First-principles data

Crystal; Symmetry; experimental value; Functional; Shear modulus [GPa]; Young's modulus [GPa]
trigonal Ti12Pt2Au4C9; P-3m1; -; r²SCAN; 101; 258
Ba3Sr2(BO3)3Br; C2221; -; r²SCAN+rVV10; 25; 67.3
C15 CuBe2; -; -; r²SCAN; 141; 320
orthorhombic Ba2InAsTe2; Pnma; -; r²SCAN+rVV10; 18; 45
Ba2Mg4Ni6Cu3; R-3m; -; r²SCAN; 25; 58
monoclinic LiNiVO4; P2/c; -; r²SCAN+U; 72; 184
Cr3Si; Pm-3n; shear modulus = 137 GPa, Young's modulus = 351 GPa; GGA-PBEsol; 167; 415
monoclinic BaReAsO7; P21; -; r²SCAN; 20; 48
rhombohedral Sr2IrBe; R3m; -; r²SCAN+rVV10; 12; 33
tetragonal NbW8; I4/mmm; -; r²SCAN; 147; 378
monoclinic Ti2VN3; C2/m; -; r²SCAN; 195; 475
triclinic Y3HfSn8; P-1; -; r²SCAN; 45; 110
tetragonal PdSi9; I-4m2; -; r²SCAN; 66; 163
orthorhombic Na4PtOS2; Pbam; -; r²SCAN; 24; 60
Chevrel-phase YbMo6S8; -; -; r²SCAN; 32; 84
tetragonal Nb4AlSb2; I4/mcm; -; r²SCAN; 79; 197